DFT results

formula  space group  system  method  remark  result  measured
Ca2CdTe3  P-3m1  -  SCAN+rVV10  -  atomic volume 31 Å3/atom  -
CuKCl₂  R3̄m, no. 166  ε_biax = -1% in the (0001) plane  GGA-PBEsol  -  ε(0) 3  -
AlAgCOCl₄  P1̄, no. 2  -  r2SCAN+rVV10  doubtful: it includes the strain energy of another functional's geometry  E_f -1.2 eV per atom  -
Ga₂Zn₃  P3̄m1, no. 164  -  PET-OMat-S (machine-learned potential)  -  atomic volume 19 Å3/atom  -
AlCo₂Si  Fm3̄m, no. 225  ε_biax = -0.8% in the (110) plane  HSE  -  lowest zone-center optical phonon frequency (negative if imaginary) 258.0 cm-1  -
Ga₃InPAs₃  Amm2, no. 38  -  GGA-PBEsol  -  E_f -0.3 eV per atom  -
MoGeSi  C2/c, no. 15  -  r²SCAN  -  near-Fermi-level density of states (DOS, window half-width ≈ 0.2 eV) 0.243 states/eV per atom; ħω_p (directional average) 2.115 eV; product of resistivity and electron mean free path, averaged over directions 42.55 10⁻¹⁶ Ω m²  -
Sr3Zn3Bi2AsH3  R3  -  HSE  -  E_f -0.7 eV per atom  -
A15 Mo3Al  Pm-3n  -  MS1  -  calculated E_gap 0.0 eV  band gap = 0 eV (A15, a metal, no gap)
Bi₂Cd₄O  I4/mmm, no. 139  -  MACE-MPA-0 (machine-learned potential)  -  single-crystal elastic constant C11 78.27 GPa; single-crystal elastic constant C12 51.01 GPa; single-crystal elastic constant C13 54.43 GPa; single-crystal elastic constant C33 105.0 GPa; single-crystal elastic constant C44 0.06 GPa  -
InVO2  R-3m  +1.5% shear strain between [0001] and [1-100]  PBEsol+DMFT  -  largest screened d-shell local moment in the paramagnetic phase 1.902 μ_B; largest instantaneous d-electron local moment 2.136 μ_B  -
Ir₆Hf₃In₂Mg  Immm, no. 71  -  GGA-PBEsol  -  near-Fermi-level density of states (DOS, window half-width ≈ 0.4 eV) 0.251 states/eV per atom; Voigt–Reuss–Hill shear modulus 99.37 GPa; isotropic Young's modulus in the Voigt–Reuss–Hill (VRH) scheme 258.3 GPa; highest zone-center phonon frequency of the computed cell 320.1 cm-1; ΔE_mix vs. Fm3̄m MgHfIr₂ and Fm3̄m InHfIr₂ 10.63 meV/atom; VRH Poisson's ratio 0.300  -
ScSnIO6  P312  -  PET-OMat-S (machine-learned potential)  -  atomic volume 15 Å3/atom  -
SnInLaSr  F4̄3m, no. 216  -  r²SCAN  without LO-TO splitting  highest Γ-point phonon frequency 121 cm-1  -
RbCs₃S₂  P4̄m2, no. 115  at 1 GPa  PBE0-1/3  -  calculated E_gap 4.1 eV  -
chalcopyrite CuInSe2  I-42d  +0.8% biaxial strain in the (110) plane  PET-OMat-S (machine-learned potential)  -  lowest zone-center optical phonon frequency (negative if imaginary) 54.95 cm-1  -